Calculated properties

Task: estimate the PBEsol result for the band of the Mo-Cl stretch of Cl bonded to Mo (mixed with the skeletal bend at Mo bonded to three Cl and two O; one mode per cell) at the reacting site before the step O-MoOCl3* + H2S → O-MoOCl2(SH)* + HCl (earlier: MoOCl4 binds at O-H and loses Cl as HCl) on α-cristobalite SiO2(101) slab bearing 4.9 single silanols (≡Si-OH) per square nanometer of surface (computational cell 1.6 nm² in area) (remark: not checked against measurements; less sure, as it couples to atoms that were held).
Answer: integrated IR absorption intensity per cell, polarised along the surface normal 1.8 km/mol